Calculated properties

When the etch step (*Ge)2(*SiF)SiF + HF(g) → (*Ge)2SiF2 + *SiHF (HF breaking the Si-Si dimer bond; Ge in place of two of the site's Si neighbours) on dimer-reconstructed Si(100)-(2×1) surface with each dimer atom capped by one F (1.18 nm² cell) is calculated with rev-vdW-DF2//r2SCAN+rVV10 (remark: r2SCAN+rVV10 missed its lab check on barriers), the activation barrier (from the adsorbed state) is 1.38 eV, the transition-state energy (relative to the separated reactants) is 1.15 eV, the reverse barrier is 2.61 eV and the overall barrier (largest rise from any state to a later one) is 1.38 eV.
We ran HSE06-D3(BJ)//r2SCAN+rVV10 on the etch step (*O)2Si(OH)2 + HF(g) → (*O)SiF(OH)2 + *OH (HF breaking the Si-O back bond) on amorphous SiO2 with 4.1 OH per nm² (at a site where one Si atom starts bonded to O at 1.60, O at 1.63, O at 1.64, O at 1.64 Å, 1.45 nm² cell) (remark: r2SCAN+rVV10 missed its lab check on barriers; one patch of a glass that a learned potential made; one site of one small amorphous model; the surface is metastable, as it has a lower form) and found that its activation barrier (from the adsorbed state) is 1.15 eV and its transition-state energy (relative to the separated reactants) is 0.57 eV.